Computed values

| compound | space group | functional | result |
|---|---|---|---|
| monoclinic RhPtSi$_2$ | P2$_1$/m | r2SCAN meta-GGA | net moment 0.0 μB per atom |
| monoclinic Tl$_2$Te$_5$ | C2/m | r2SCAN+rVV10 | density 7.10 g/cm³; energy above competing phases 14 meV/atom; cohesive energy 2.61 eV/atom |
| orthorhombic LiCaAs | Pnma | r2SCAN meta-GGA | shear modulus 37 GPa; Young's modulus 87 GPa |
| Cs2Co2O3(O2) | P21/c | r2SCAN+U | energy of formation -1.2 eV per atom |